Task: estimate the DFT (PBEsol) result for LiTaO3 in R3c (LiNbO3-type structure, in shear on (11-20) along [1-100], other stresses relaxed) (remark: the same calculation in r2SCAN missed its lab check; in r2SCAN an instability sets in before the peak).
Answer: ideal shear strength (first maximum of the true stress) 11.5 GPa

Q: What does HSE06 on r²SCAN geometries give for AlN in P63mc (wurtzite structure, in shear on (10-10) along [0001], other stresses relaxed) (remark: the same calculation in r2SCAN missed its lab check; in r2SCAN an instability sets in before the peak)?
A: The ideal shear strength (estimated at the r2SCAN peak strain) is 30.0 GPa.